Calculated properties

crystal & space group & system & method & volume [Å³/atom] \\
\hline
Co₂AgCu & R3m & biaxially strained by -1% in the (0001) plane & DFT (PBEsol) & 12.2 \\
Ge₃Sn & P3m1 & - & LAK & 27.5 \\